At the hybrid DFT (HSE06) level, KCuThTe$_{3}$ in Cmcm shows a calculated least direct gap of 1.77 eV.
According to hybrid DFT (HSE06), K3(BH4)2Cl in P-3m1 has a calculated least direct gap of 7.28 eV.
According to hybrid DFT (HSE06), Ba2InTaO6 in Fm-3m has a calculated least direct gap of 5.97 eV, a density of 7.77 g/cm³ and an energy above competing phases of -65 meV/atom.
At the hybrid DFT (HSE06) level, RbLiCrO$_{4}$ in P31c shows a calculated least direct gap of 4.50 eV.